{"compound": "CdMgPI", "space_group": "P3m1, trigonal", "method": "HSE06", "computed smallest direct gap [eV]": 1.172}
{"compound": "ZrHfBa2O6", "space_group": "P4/mmm, tetragonal", "system": "P = 3 GPa", "method": "vdW-DF", "remark": "doubtful", "hole mass (harmonic mean over directions) [m_e]": 1.212}
{"compound": "K3BrI2", "space_group": "P4/mmm, tetragonal", "method": "HSE06@PBE", "computed smallest direct gap [eV]": 4.519}
{"compound": "Fe4Ni3", "space_group": "Immm", "system": "-3.6% biaxial strain in the (001) plane", "method": "PBEsol", "density of states within about 0.2 eV of the Fermi level [states/eV per atom]": 0.840, "spin polarisation near the Fermi level [%]": -19.42, "largest spin moment on one atom [μB]": 2.406, "energy relative to the unstrained cell [meV/atom]": 40.37, "mean in-plane stress, positive in tension [GPa]": -16.66}